Calculated properties

Within PBEsol, a Br(B) center in V₃B₂ (#127) (1 in every 12 substituted) is found to have a density of states within about 0.4 eV of the Fermi energy of 0.401 states/eV per atom.
Within PBEsol+DMFT, a neutral Ni-on-Ga antisite in Fe6NiGaN2 (Fm-3m) (40-atom cell) is found to have a largest screened d-shell local moment in the paramagnetic phase of 1.588 Bohr magnetons and a maximum instantaneous local moment of a d shell of 2.274 Bohr magnetons.
Within r2SCAN+SOC, a Zr(Nb) center in NbMoRuC (#187) (1 in every 8 substituted) (remark: doubtful: it includes the strain energy of another functional's geometry) is found to have a substitutional energy of -0.25 eV.
Ca₂Pb₃As₃O₁₂Br (#176) was studied in HSE06, where its cell volume per atom equals 15.8 Å^3/atom.
Mn₃Fe₄ (#107) was studied in SevenNet-l3i5 (machine-learned potential), where its compression modulus equals 321 GPa.
Within PET-OMAD-S (machine-learned potential), ordered InAs₀.₅Sb₀.₅(110) (#122) (11.2 Å thick) is found to have a surface energy of 0.46 J/m^2.
Within HSEsol, Ag₃InSn₂(010) (#63) (4.3 Å thick) is found to have a density of states within about 0.2 eV of the Fermi energy of 0.368 states/eV per atom.
Within r2SCAN, Zn₃S₂Se(101̄0) (#157) (5.8 Å thick) is found to have an electron affinity (EA) of 3.28 eV.